First-principles data

amorphous-phase InGaZnO4, In atom (with a share of the trapped electrons; neighbours O at 2.08, 2.12 and 2.30 Å; nearest metal Zn at 2.50 Å; 2.98 Å from the defect) at an O vacancy holding one H (charge -1; as H on metal; the missing O was bonded to 1 In and 3 Zn; nearest metals Zn at 1.7 Å, Zn at 1.9 Å, Zn at 2.6 Å, In at 3.1 Å and Ga at 3.3 Å) / LAK on r2SCAN geometries (remark: such values missed their lab check, which had only other elements; a learned potential made the glass; metals trap two of the electrons, and in HSE06 such forms are almost never as stable as charge +1) / ¹¹⁵In nuclear quadrupole coupling constant (C_Q) 363 MHz / asymmetry parameter of the nuclear quadrupole interaction 0.89
amorphous In-Ga-Zn-O (In:Ga:Zn = 5:1:3), In atom (bonded to 5 O; to 6 O without the defect; 2.62 Å from the defect) at an O vacancy (charge +2; the missing O was bonded to 2 In and 2 Zn; nearest metals Zn at 2.3 Å, In at 2.6 Å, Zn at 2.8 Å, In at 2.8 Å and Ga at 3.1 Å) / HSE06 on r2SCAN geometries (remark: such values missed their lab check, which had only other elements; a learned potential made the glass; includes a lasting rearrangement of the glass) / ¹¹⁵In nuclear quadrupole coupling constant (C_Q) 217 MHz
a-In-Ga-O (cation ratio In:Ga = 3:1), In atom (bonded to 6 O; 3.92 Å from the defect) at an O vacancy holding one H (charge +1; as H on metal; the missing O was bonded to 1 In and 2 Ga; nearest metals Ga at 2.1 Å, In at 2.3 Å, Ga at 2.7 Å, Ga at 3.3 Å and In at 3.5 Å) / HSE06 on r2SCAN geometries (remark: such values missed their lab check, which had only other elements; a learned potential made the glass) / ¹¹⁵In nuclear quadrupole coupling constant (C_Q) -195 MHz
amorphous In-Ga-Zn-O (In:Ga:Zn = 3:1:1), In atom (bonded to 6 O at 2.11 to 2.26 Å), defect-free, quenched sample 2 / LAK on r2SCAN geometries (remark: such values missed their lab check, which had only other elements; a learned potential made the glass) / ¹¹⁵In nuclear quadrupole coupling constant (C_Q) 184 MHz
amorphous In-Ga-Zn-O (In:Ga:Zn = 4:2:3), In atom (bonded to 6 O at 2.10 to 2.43 Å), defect-free, quenched sample 2 / LAK on r2SCAN geometries (remark: such values missed their lab check, which had only other elements; a learned potential made the glass; the sign means little, as η is near 1) / ¹¹⁵In nuclear quadrupole coupling constant (C_Q) 255 MHz
amorphous-phase In2O3, In atom (bonded to 5 O; 2.83 Å from the defect) at interstitial H (charge -1; as H on metal; nearest metals In at 1.8 Å, In at 2.0 Å, In at 2.8 Å, In at 3.2 Å and In at 3.3 Å) / HSE06 on r2SCAN geometries (remark: such values missed their lab check, which had only other elements; a learned potential made the glass; usually not the lowest form at this charge) / ¹¹⁵In nuclear quadrupole coupling constant (C_Q) -108 MHz
amorphous In-Zn oxide (In:Zn = 5:1), In atom (bonded to 5 O and 1 H; to 5 O without the defect; 2.16 Å from the defect) at interstitial H (charge -1; as H on metal; nearest metals In at 1.9 Å, In at 2.0 Å, In at 2.2 Å, In at 3.2 Å and Zn at 3.3 Å) / r2SCAN (remark: such values missed their lab check, which had only other elements; a learned potential made the glass; usually not the lowest form at this charge) / ¹¹⁵In nuclear quadrupole coupling constant (C_Q) 245 MHz / asymmetry parameter of the nuclear quadrupole interaction 0.32
amorphous In-Ga-Zn-O (In:Ga:Zn = 4:1:1), In atom (bonded to 5 O; to 6 O without the defect; 2.54 Å from the defect) at an O vacancy (charge +2; the missing O was bonded to 4 In; nearest metals In at 2.3 Å, In at 2.3 Å, In at 2.5 Å, In at 2.6 Å and Ga at 3.7 Å) / HSE06 on r2SCAN geometries (remark: such values missed their lab check, which had only other elements; a learned potential made the glass) / ¹¹⁵In nuclear quadrupole coupling constant (C_Q) 113 MHz
amorphous In-Ga-Zn-O (In:Ga:Zn = 1:3:2), In atom (with a share of the trapped electrons; neighbours O at 2.08, 2.15, 2.24 and 2.64 Å; nearest metal Ga at 2.57 Å; 3.81 Å from the defect) at interstitial H (charge -1; as a hydroxyl; nearest metals Zn at 2.4 Å, Zn at 2.5 Å, Zn at 2.8 Å, In at 2.9 Å and Ga at 2.9 Å) / HSE06 on r2SCAN geometries (remark: such values missed their lab check, which had only other elements; a learned potential made the glass; metals trap two of the electrons, and in HSE06 such forms are almost never as stable as charge +1) / ¹¹⁵In nuclear quadrupole coupling constant (C_Q) -492 MHz / asymmetry parameter of the nuclear quadrupole interaction 0.30
amorphous In-Ga-Zn-O (In:Ga:Zn = 1:1:4), In atom (bonded to 5 O at 2.04 to 2.26 Å), defect-free, quenched sample 2 / HSE06 on r2SCAN geometries (remark: such values missed their lab check, which had only other elements; a learned potential made the glass) / ¹¹⁵In nuclear quadrupole coupling constant (C_Q) -274 MHz
amorphous In-Ga-Zn-O (In:Ga:Zn = 3:2:1), In atom (bonded to 5 O; 3.66 Å from the defect) at an O vacancy (charge 0; the missing O was bonded to 2 In, 1 Ga and 1 Zn; nearest metals Zn at 1.7 Å, Ga at 1.7 Å, In at 2.6 Å, In at 3.0 Å and In at 3.7 Å) / HSE06 on r2SCAN geometries (remark: such values missed their lab check, which had only other elements; a learned potential made the glass) / ¹¹⁵In nuclear quadrupole coupling constant (C_Q) 142 MHz
a-In-Ga-O (cation ratio In:Ga = 1:5), In atom (bonded to 5 O; 3.03 Å from the defect) at an O vacancy (charge +2; the missing O was bonded to 3 Ga; nearest metals Ga at 2.0 Å, Ga at 2.1 Å, Ga at 2.5 Å, In at 3.0 Å and Ga at 3.3 Å) / r2SCAN (remark: such values missed their lab check, which had only other elements; a learned potential made the glass; the sign means little, as η is near 1) / ¹¹⁵In nuclear quadrupole coupling constant (C_Q) 189 MHz / asymmetry parameter of the nuclear quadrupole interaction 0.93
amorphous In-Ga-Zn-O (In:Ga:Zn = 10:1:1), In atom (bonded to 5 O at 2.09 to 2.30 Å), defect-free, quenched sample 3 / r2SCAN with semicore states (remark: such values missed their lab check, which had only other elements; a learned potential made the glass; the sign means little, as η is near 1) / ¹¹⁵In nuclear quadrupole coupling constant (C_Q) 189 MHz
amorphous In-Ga-Zn-O (In:Ga:Zn = 1:1:2), In atom (bonded to 5 O and 1 H; to 5 O without the defect; 1.91 Å from the defect) at interstitial H (charge -1; as H on metal; nearest metals Zn at 1.7 Å, In at 1.9 Å, Zn at 3.2 Å, Ga at 3.3 Å and Ga at 3.3 Å) / HSE06 on r2SCAN geometries (remark: such values missed their lab check, which had only other elements; a learned potential made the glass; usually not the lowest form at this charge) / ¹¹⁵In nuclear quadrupole coupling constant (C_Q) 165 MHz
amorphous In-Ga-Zn-O (In:Ga:Zn = 2:1:1), In atom (bonded to 5 O; 3.49 Å from the defect) at an O vacancy (charge +2; the missing O was bonded to 4 In; nearest metals In at 2.1 Å, In at 2.2 Å, In at 2.6 Å, In at 2.9 Å and In at 3.5 Å) / LAK on r2SCAN geometries (remark: such values missed their lab check, which had only other elements; a learned potential made the glass) / ¹¹⁵In nuclear quadrupole coupling constant (C_Q) 216 MHz
a-In-Ga-O (cation ratio In:Ga = 1:1), In atom (with a share of the trapped electrons; neighbours O at 2.18, 2.22, 2.34, 2.35 and 2.51 Å; nearest metal Ga at 3.11 Å; 2.2 Å from the defect) at an O vacancy holding one H (charge -1; as H on metal; the missing O was bonded to 1 In and 2 Ga; nearest metals Ga at 1.9 Å, Ga at 2.0 Å, In at 2.2 Å, In at 3.1 Å and Ga at 3.2 Å) / LAK on r2SCAN geometries (remark: such values missed their lab check, which had only other elements; a learned potential made the glass; it may ionize in a larger cell; metals trap two of the electrons, and in HSE06 such forms are almost never as stable as charge +1) / ¹¹⁵In nuclear quadrupole coupling constant (C_Q) -198 MHz / asymmetry parameter of the nuclear quadrupole interaction 0.21